Within vdW-DF2, O adatom on a bare TiN(100) slab (coverage of 0.86 × 10¹⁴ cm⁻²) (remark: a bond of the surface opens) is found to have a min. d(O–Ti), adsorbate O to surface Ti of 1.67 angstrom.